crystal & space group & case & functional & result \\
\hline
CuN$_{3}$(110) surface & I4$_{1}$/amd & outermost layer N, subsurface CuN & r²SCAN+rVV10 & Δz of surface N (positive away from the slab center) -0.04 Å \\
Ti$_{5}$FeSb$_{2}$(101) surface & I4/mcm & outermost layer Ti, subsurface Sb & r2SCAN & Δz of surface Ti (positive away from the slab center) -0.23 Å \\
alpha-SrGeO$_{3}$(110) surface & - & outermost layer half a layer of SrO$_{2}$, subsurface O & r2SCAN & Δz of surface O (positive away from the slab center) -0.08 Å; Δz of surface Sr (positive away from the slab center) -0.20 Å \\
NaDySe$_{2}$(10-11) surface & R-3m & outermost layer half a layer of Na, subsurface Se & r²SCAN+rVV10 & Δz of surface Na (positive away from the slab center) -0.24 Å \\
Mn$_{3}$Sn$_{2}$(100) surface & Pnma & outermost layer Sn, subsurface MnSn & r2SCAN & Δz of surface Sn (positive away from the slab center) 0.05 Å \\
Cu$_{3}$Se$_{2}$(100) surface & P-42$_{1}$m & outermost layer half a layer of Cu, subsurface Cu and Se & r2SCAN & Δz of surface Cu (positive away from the slab center) -1.38 Å \\
ZnNi$_{9}$O$_{10}$(101) surface & P-1 & outermost layer 2 O (out of Ni$_{2}$O$_{2}$), subsurface 2 Ni (out of Ni$_{2}$O$_{2}$), Ni$_{2}$O$_{2}$ and ZnNiO$_{2}$ & r²SCAN+U & Δz of surface O (positive away from the slab center) -0.26 Å \\
SrPdF$_{4}$(100) surface & I4/mcm & outermost layer 2 F, subsurface SrPd & r2SCAN & Δz of surface F (positive away from the slab center) -0.07 Å \\
Zr$_{5}$Sn$_{3}$Se(11-22) surface & P6$_{3}$/mcm & outermost layer Sn, subsurface 2 Zr & r2SCAN & Δz of surface Sn (positive away from the slab center) -0.10 Å \\
stannite Cu$_{2}$ZnSnSe$_{4}$(101) surface & - & outermost layer half a layer of Zn, subsurface Se & r2SCAN & Δz of surface Zn (positive away from the slab center) -1.46 Å \\
FeZn$_{13}$(001) surface & C2/m & outermost layer half a layer of Zn, subsurface Zn and 2 Zn & r2SCAN & Δz of surface Zn (positive away from the slab center) 0.02 Å \\
CrAuS2 & R-3m & (10-11) facet, top layer a half-occupied layer of Cr, then S & r2SCAN & Δz of surface Cr (positive away from the slab center) -0.46 Å \\
Ag2InSbS4 & Pmn21 & (100) surface, ending in Ag over S & r²SCAN+rVV10 & Δz of surface Ag (positive away from the slab center) -1.06 Å \\
CdSO4 & Cmcm & (010) surface, ending in 2 O over S & r2SCAN & Δz of surface O (positive away from the slab center) -0.21 Å \\
α-CoC$_{2}$O$_{4}$·2H$_{2}$O(001) surface & - & outermost layer 2 O, subsurface CH$_{2}$, pattern: 1 of 2 that end so & r²SCAN+U+rVV10 & Δz of surface O (positive away from the slab center) 0.03 Å \\
Ca$_{2}$CrNbO$_{6}$(010) surface & P2$_{1}$/c & outermost layer 2 O, subsurface Ca & r²SCAN+U & Δz of surface O (positive away from the slab center) -0.21 Å \\
La$_{3}$SnO$_{3}$(010) surface & C2/m & outermost layer La$_{3}$SnO$_{3}$, subsurface La$_{3}$SnO$_{3}$ & r2SCAN & Δz of surface La (positive away from the slab center) -0.06 Å; Δz of surface Sn (positive away from the slab center) -0.86 Å \\
LaCr$_{2}$Si$_{2}$C(001) surface & P4/mmm & outermost layer half a layer of La, subsurface Si & r2SCAN & Δz of surface La (positive away from the slab center) -0.21 Å \\
Ti$_{2}$MoSn(110) surface & P4/mmm & outermost layer Ti$_{2}$MoSn, subsurface Ti$_{2}$MoSn & r2SCAN & Δz of surface Ti (positive away from the slab center) -0.14 Å; Δz of surface Mo (positive away from the slab center) -0.11 Å; Δz of surface Sn (positive away from the slab center) 0.42 Å \\
TbCrTeO$_{6}$(0001) surface & P-31c & outermost layer half a layer of Tb, subsurface 3 O & r²SCAN+U & Δz of surface Tb (positive away from the slab center) -1.32 Å \\
IO2F & P212121 & (101) surface, ending in F over O & r²SCAN+rVV10 & Δz of surface F (positive away from the slab center) 0.01 Å \\
Fe2TbSi2 & I4/mmm & (001) facet, top layer a half-occupied layer of Tb, then Si & r2SCAN & Δz of surface Tb (positive away from the slab center) -0.25 Å \\
LaSeCl(100) surface & Pnma & outermost layer Se, subsurface Cl & r²SCAN+rVV10 & Δz of surface Se (positive away from the slab center) -0.65 Å \\
Au$_{2}$InGa(100) surface & P2$_{1}$/m & outermost layer 2 Au, subsurface In & r2SCAN & Δz of surface Au (positive away from the slab center) -0.12 Å \\